hafnium disulphide in Pa-3 by vdW-DF2 -> ΔE vs. 1T structure 254.5 meV per atom
tin(IV) selenide in P6_3/mmc by r²SCAN+rVV10 (remark: doubtful: it includes the strain energy of another functional's geometry) -> ΔE vs. 1T structure 276.5 meV per atom
magnesium dichloride in Fm-3m by PET-MAD-S 1.6+D3(BJ) (machine-learned potential) -> ΔE vs. 1T structure 351.6 meV per atom
hafnium diselenide in Pa-3 by DFT (LDA) (remark: doubtful: it includes the strain energy of another functional's geometry) -> ΔE vs. 1T structure 293.9 meV per atom
zirconium ditelluride in Pa-3 by r²SCAN+rVV10 (remark: doubtful: it includes the strain energy of another functional's geometry) -> ΔE vs. 1T structure 275.2 meV per atom
chromium diselenide in Fd-3m by MACE-MPA-0 (machine-learned potential) (remark: doubtful: it includes the strain energy of another functional's geometry) -> ΔE vs. 1T structure 20.14 meV per atom
hafnium ditelluride in Pa-3 by DFT (LDA) -> ΔE vs. 1T structure 297.3 meV per atom
chromium disulfide in Fd-3m, started as R-3m by SevenNet-l3i5 (machine-learned potential) (remark: doubtful: it includes the strain energy of another functional's geometry) -> ΔE vs. 1T structure 2.36 meV per atom
SnS2 in I-42d by r²SCAN+D3(BJ) (remark: doubtful: it includes the strain energy of another functional's geometry) -> ΔE vs. 1T structure 101.4 meV per atom